Formula, Symmetry, lab value, Method, Formation energy [eV/atom]
Li5SbS4, "Cmc21, #36", -, HSE06, -1.12
SnBr2, Pnma, formation enthalpy -266.1 kJ/mol (298 K), r2SCAN+rVV10, -0.83